Calculated properties

reaction Ru(chd)(CO)3* → Ru(cyclo[CH2CHCHCHCHCH])(CO)3* + H* on Ru(0001) precovered with 7.5 NH per nm², 1.59 nm² cell, chd: 1,3-cyclohexadiene / harmonic transition-state theory on optB88-vdW//rev-vdW-DF2 (remark: the same calculation in rev-vdW-DF2 missed its lab check on clean surfaces' barriers; a lower path, on which other bonds change too, may exist; may be too fast, as any rise to the separated fragments isn't counted) / log10 of the forward rate constant in s⁻¹ (200 °C): -2.9 / log10 of the forward rate constant in s⁻¹ (300 °C): 0.0 / log10 of the forward rate constant in s⁻¹ (400 °C): 2.1 / log10 of the reaction probability per collision from the gas (300 °C, if the layer doesn't block it): 0.0
reaction Rh(acac)(cod)(g) + 53/4 O2(g) → Rh(s) + 13 CO2(g) + 7 H2(g) + 5/2 H2O(g), acac: acetylacetonate, cod: 1,5-cyclooctadiene / ωB97M-V with measured sublimation enthalpies (remark: this method missed its lab check) / reaction enthalpy at 298 K: -55.20 eV
monoclinic HfO2, F_O, threefold-coordinated O site, -1 charge state, free-carrier scattering neglected, defect concentration 1×10²⁰ cm⁻³ / HSE06 (partly with r2SCAN force constants) + T-matrix and Boltzmann transport (remark: the same calculation in r2SCAN missed its lab check on dopants that give free carriers; the defect's scattering is probably a little low; the change in the bonds probably reaches beyond the atoms calculated; the host's anharmonic force constants fit less well than usual) / mean phonon-defect scattering rate (1.5 THz): 1.8 ns⁻¹ / mean phonon-defect scattering rate (2 THz): 6.3 ns⁻¹ / mean phonon-defect scattering rate (3 THz): 45 ns⁻¹ / mean phonon-defect scattering rate (4 THz): 68 ns⁻¹ / mean phonon-defect scattering rate (6 THz): 72 ns⁻¹ / mean phonon-defect scattering rate (8 THz): 90 ns⁻¹
gas-phase reaction SnCpCl3 → SnCpCl2 + Cl / a collision-limit estimate on CCSD(T)//PBE0-D3(BJ) (remark: not checked against measurements) / log10 of an upper bound on the high-pressure rate constant in s⁻¹ (200 °C): -21.0 / log10 of an upper bound on the high-pressure rate constant in s⁻¹ (300 °C): -14.3 / log10 of an upper bound on the high-pressure rate constant in s⁻¹ (400 °C): -9.5